When the Al(C2H5)F* → AlF* + C2H5* reaction on aluminum-terminated γ-TiAl(110) is calculated with RPBE//rev-vdW-DF2, the intrinsic activation energy of the surface step, from the adsorbed reactant is 0.53 eV.

When a free-standing (111) film of 3 cation layers cut from non-polar orthorhombic (Pbcn) Hf0.5Zr0.5O2 (indexed on a 4.9 × 5.7 × 5.2 Å cell, Hf and Zr in alternate planes, bare) is calculated with HSE06 on r2SCAN+rVV10 geometries (remark: this method missed its lab check; it may have no barrier to the lower form; only metastable; the k-mesh can miss a band edge), the ionisation energy from the bulk band edge (face with the higher vacuum level) is 8.52 eV and the bulk-referenced ionization potential on the side with the lower vacuum level is 8.41 eV.

When a C atom (in CH3; bonded to 3 H, and to 3 Ru of the surface) of reacted ZnMe2 (split into CH3Zn (on Ru) and CH3 (on Ru)) on pristine Ru(0001) (θ = 0.99 nm⁻²) is calculated with PBEsol ΔSCF on r2SCAN+rVV10 geometries (remark: its lab check passed, but had no case like this; other products may be lower), the C 1s core-level binding energy (CLBE, Fermi-level reference, aligned to one measured peak) is 284.21 eV.

We ran DFT-LDA on perovskite GdScO3 (stress-free, space group Pnma, pseudocubic axes a ≤ b ≤ c) (remark: the same calculation in PBEsol on the r2SCAN+rVV10 structure missed its lab check) and found that its ion-clamped dielectric constant in the a direction is 4.68, its ion-clamped dielectric constant along b is 4.95 and its optical permittivity ε_∞ along c is 4.95.

We ran HSE06 hybrid DFT on the vacancy-hydrogen pair (v_Ga–H_i) in AsGa (charge -1, spin 1/2, about Cs symmetry, nucleus: As with 4 Ga at 2.45 to 2.49 Å, 4.16 Å from the atom with the most spin, mean of 2 alike) (remark: probably depends on the cell's size) and found that its ⁷⁵As NQCC is 14.9 MHz, its EFG asymmetry parameter η is 0.73, its ∫(ρ↑ − ρ↓) dV over the atom's Voronoi cell is 0.041 electrons, its spin-up minus spin-down s occupation in the atom's PAW sphere is 0.001 electrons and its p-projected spin magnetization within the atom's PAW sphere is 0.024 electrons.

When a bilayer of α-In2Se3-type In2S3 (fourfold side up) on α-In2Se3-type In2S3 (fourfold side down) in AbBcA BaCcB stacking (sites lettered from the bottom, anions in capitals, doped by two symmetric gates, carriers at 300 K, atoms held fixed) is calculated with DFT-LDA (remark: not checked against measurements; rough if the carriers fill a light pocket), the Fermi level position with respect to the VBM for 3×10¹³ holes/cm² is 30 meV, the Fermi level position with respect to the VBM for 1×10¹³ holes/cm² is 61 meV, the Fermi level position with respect to the VBM for 0.3×10¹³ holes/cm² is 93 meV, the Fermi energy measured from the conduction band edge at a sheet electron density of 0.3×10¹³ cm⁻² is 36 meV, the Fermi energy measured from the conduction band edge at a sheet electron density of 1×10¹³ cm⁻² is 107 meV and the Fermi energy measured from the conduction band edge at a sheet electron density of 3×10¹³ cm⁻² is 295 meV.

We ran r2SCAN+rVV10 on a free-standing (110) slab of nonpolar orthorhombic (Pbcn) HfO2 with 2 cation layers (Miller indices referred to a 4.9 × 5.7 × 5.2 Å cell, clean surface) (remark: not checked against measurements) and found that its σ_surf along the 5.20 Å cell vector (tension-positive convention) is -3.37 N/m, its diagonal component of the surface stress tensor perpendicular to the 5.20 Å lattice vector (tension taken as positive) is -0.37 N/m and its abs. shear surface stress (along the 5.20 Å cell axis) is 0.01 N/m.

We ran CCSD(T)//ωB97X-D3(BJ) on the loss of F⁻ from AsF2 on gas-phase electron attachment to leave neutral AsF (remark: not checked against measurements) and found that its thermodynamic threshold energy at 0 K is 1.20 eV.

We ran PBE0-D3(BJ) on the gas-phase reaction ZnMe(NiPr2) → ZnHMe + iPrN=CMe2 (remark: not checked against measurements) and found that its single-step enthalpy barrier at 298 K is 160.6 kJ/mol and its one-step activation entropy at 298 K and 1 bar is -10 J/(mol K).

We ran ωB97X-D3(BJ) on gaseous Hf(OC6H5)(CH3O)(MeCp)2 and found that its μ is 2.42 D.

When the cell's unreacted Si-H bonds (8, held in place) around the step SiH3* → SiH* + H2(g) (at two bonded surface atoms (Ge-SiH3 and Ge-H)) on otherwise H-covered Si(110) (1.3 nm² cell) is calculated with PBEsol Born charges (remark: not checked against measurements; rough, from few k-points), the integrated molar absorption coefficient summed over their IR stretching bands (before the step, field normal to the surface) is 50 km/mol.

We ran rev-vdW-DF2 on r2SCAN+rVV10 geometries on the reaction Si-O + NH3 → Si-NH2 + H-O of one molecule with one Si-O bond in methyl-terminated OSG (SiCOH) with Me/Si ≈ 0.67 (Si27C18O45H54 cell) (attack on the Si of an SiO4 unit at one 1.63 Å bond chosen for a low saddle point, leaving O shared by 2 Si with a bridging angle of 126°) (remark: not checked against measurements; the glass is a bond-switching model) and found that its pre-reactive complex energy relative to the separated reactants (free molecule and empty glass) is -0.38 eV.

When the reaction HN(CH3)2* → N(CH3)2* + H* on Mo/N-terminated β-Mo2N(001) is calculated with optB88-vdW//rev-vdW-DF2 (remark: the same calculation in rev-vdW-DF2 missed its lab check), the intrinsic activation energy of the surface step, from the adsorbed reactant is 1.08 eV and the transition-state energy relative to the gas-phase reactant is -0.49 eV.

We ran r2SCAN meta-GGA on an O atom (bonded to 2 Ga and 2 Zn; 4.00 Å from the defect) at interstitial H (charge -1; as H on metal; nearest metals In at 1.8 Å, In at 1.8 Å, Ga at 2.7 Å, Ga at 3.1 Å and In at 3.2 Å) in non-crystalline InGaZnO4 (remark: not checked against measurements; a learned potential made the glass; usually not the lowest form at this charge; without the cell's charged background, about 0.2 eV higher per unit of positive charge; with the core hole its sign may differ) and found that its O 1s binding energy shift without final-state effects, relative to the O average in the defect-free film is 0.70 eV and its O 1s binding energy shift without final-state effects, relative to the same atom in the absence of the defect is 0.00 eV.

When an isolated He⁰–Ti⁰ atom pair (energetically most favorable electronic state identified) is calculated with scalar-relativistic r2SCAN, the E_HOMO at R = 0.05 Å is -3.87 eV, the E_HOMO at R = 0.07 Å is -3.71 eV, the E_HOMO at R = 0.1 Å is -3.46 eV, the E_HOMO at R = 0.125 Å is -3.81 eV, the E_HOMO at R = 0.15 Å is -3.32 eV and the E_HOMO at R = 0.2 Å is -2.73 eV.

When substitutional magnesium on the gallium site (Mg_Ga) in monoclinic Ga2O3 (charge +1, spin 1, on the Ga site with 6 O at a mean 2.00 Å, about C1 symmetry, nucleus: Ga with 4 O at 1.81 to 1.90 Å, 3.34 Å from the atom with the most spin) is calculated with r2SCAN on HSE06 geometries (remark: the sign means little, as η is near 1), the e²qQ/h for ⁶⁹Ga is -26.3 MHz.